Computed values

| crystal | space group | case | method | average outward relaxation of the first-neighbor shell around the defect [angstrom] | largest displacement magnitude among host-lattice atoms [angstrom] |
|---|---|---|---|---|---|
| tetragonal CaCuAs | I41md | neutral Cu-on-As antisite (Cu_As), periodic cell with 30 atoms | DFT-r2SCAN | 0.028 | 0.096 |
| Ga3AlN2Sb2 | P1 | neutral Sb vacancy (next to 2 Al, 2 Ga and 4 Sb), 32-atom cell | DFT-r2SCAN | -0.150 | 1.719 |
| orthorhombic In6GaPAs6 | Imm2 | neutral As-site vacancy (V_As) (site 6 of 6), periodic cell with 28 atoms | DFT-r2SCAN | -0.179 | 0.974 |
| tetragonal Ag2ZnAsS4 | I-4 | neutral Zn-site vacancy (V_Zn), periodic cell with 32 atoms | DFT-r2SCAN | -0.079 | 0.287 |
| rhombohedral RbNa2Cu3P2 | R-3m | neutral P-site vacancy (V_P), periodic cell with 32 atoms | DFT-r2SCAN | -0.002 | 0.381 |
| In5Sn3 | P4/mmm | neutral In vacancy (site 2 of 3), 32-atom cell | DFT-r2SCAN | -0.119 | 0.422 |
| orthorhombic Mn3FeNi12 | Cmmm | neutral Mn-site vacancy (V_Mn) (site 1 of 2), periodic cell with 32 atoms | DFT-r2SCAN | -0.048 | 0.054 |
| tetragonal Ti2Ir | I4/mmm | neutral Ir-on-Ti antisite (Ir_Ti), periodic cell with 27 atoms | DFT-r2SCAN | 0.014 | 0.044 |
| tetragonal CeNiGa6 | P4/mmm | neutral Ni-on-Ga antisite (Ni_Ga) (next to 5 Ga), periodic cell with 32 atoms | DFT-PBEsol | -0.136 | 0.148 |
| tetragonal Pd2AuZn3 | P4/mmm | neutral Pd-on-Au antisite (Pd_Au), periodic cell with 24 atoms | DFT-r2SCAN | -0.028 | 0.043 |
| trigonal WMo2S3Se3 | P3m1 | neutral Mo-site vacancy (V_Mo) (next to 3 S and 3 Se), periodic cell with 36 atoms | r2SCAN+D3(BJ) | -0.014 | 0.127 |
| orthorhombic Mg3Zn4O7 | Imm2 | neutral O-site vacancy (V_O) (site 3 of 4), periodic cell with 28 atoms | DFT-r2SCAN | -0.140 | 0.265 |
| monoclinic Y3Sc5N8 | C2/m | neutral Sc-site vacancy (V_Sc) (site 1 of 3), periodic cell with 32 atoms | DFT-r2SCAN | 0.145 | 0.172 |
| tetragonal MnFe6Co | I4/mmm | neutral Co-site vacancy (V_Co), periodic cell with 32 atoms | DFT-r2SCAN | -0.131 | 0.131 |
| Y3Ir2NiAl3 | P31m | neutral Ir vacancy, 27-atom cell | DFT-r2SCAN | 0.037 | 0.129 |
| LaCu4AsP2 | P4/nmm | neutral P-on-Cu antisite, 32-atom cell | DFT-r2SCAN | 0.119 | 0.370 |
| triclinic Sr3OsO6 | P-1 | neutral O-site vacancy (V_O) (site 2 of 3), periodic cell with 30 atoms | DFT-r2SCAN | 0.340 | 1.283 |
| Hf2ZrTiSi8 | C222 | neutral Hf vacancy, 24-atom cell | DFT-r2SCAN | -0.071 | 0.241 |
| trigonal Ta2WN3 | P3 | neutral Ta-site vacancy (V_Ta) (6-fold site), periodic cell with 36 atoms | DFT-r2SCAN | 0.056 | 0.124 |
| trigonal HfSSe | P3m1 | neutral Hf-site vacancy (V_Hf) (site 5 of 5), periodic cell with 45 atoms | r2SCAN+D3(BJ) | -0.217 | 0.871 |
| tetragonal ScTi2InC | P4/mmm | neutral C-site vacancy (V_C), periodic cell with 30 atoms | DFT-r2SCAN | 0.009 | 0.020 |
| monoclinic Ca3Ni6Cu2Al | C2/m | neutral Ca-site vacancy (V_Ca) (16-fold site), periodic cell with 36 atoms | DFT-r2SCAN | -0.040 | 0.455 |
| orthorhombic CsB3H8 | Cmcm | neutral H-site vacancy (V_H) (site 2 of 3), periodic cell with 72 atoms | DFT-HSE06 | 0.022 | 1.841 |
| hexagonal Mg2RuSn | P63/mmc | neutral Mg-on-Ru antisite (Mg_Ru), periodic cell with 32 atoms | DFT-r2SCAN | 0.107 | 0.110 |
| monoclinic PdF5 | C2/c | neutral F-site vacancy (V_F) (site 3 of 3), periodic cell with 36 atoms | r2SCAN+D3(BJ) | 0.028 | 0.153 |
| tetragonal Ag12Zn3Ga | P4/mmm | neutral Zn-site vacancy (V_Zn) (site 2 of 2), periodic cell with 32 atoms | DFT-r2SCAN | -0.019 | 0.076 |
| rhombohedral Mn3PtS8 | R-3m | neutral S-site vacancy (V_S) (next to 2 Mn and 1 Pt), periodic cell with 24 atoms | rVV10 | 0.133 | 0.184 |
| tetragonal CaPt2ZnSi | P4/nmm | neutral Si-site vacancy (V_Si), periodic cell with 30 atoms | DFT-r2SCAN | 0.042 | 0.218 |
| tetragonal HfZrGe2As2 | P4mm | neutral Zr-on-Hf antisite (Zr_Hf), periodic cell with 24 atoms | DFT-r2SCAN | 0.011 | 0.022 |
| rhombohedral Ca2RhZn3 | R-3m | neutral Zn-site vacancy (V_Zn), periodic cell with 24 atoms | DFT-r2SCAN | 0.044 | 0.137 |
| Cu5Ge | Cmmm | neutral Ge-on-Cu antisite (site 1 of 3), 36-atom cell | DFT-r2SCAN | 0.038 | 0.111 |
| rhombohedral In4Ga3Sb7 | R3 | neutral Sb-site vacancy (V_Sb) (site 1 of 3), periodic cell with 28 atoms | DFT-r2SCAN | -0.262 | 1.016 |